[rev-vdW-DF2] N in-diffusion saddle point for the mixed Si–Ti termination of Ti₅Si₃(0001), 2.1 N atoms/nm², between its most stable site on the surface and that up to 2.15 Å deep: vertical position of N above the clean surface's outermost atoms = -0.37 Å, shortest N–Ti distance = 1.89 Å, shortest N–Si distance = 2.24 Å, partial charge on N from Bader analysis = -1.60 e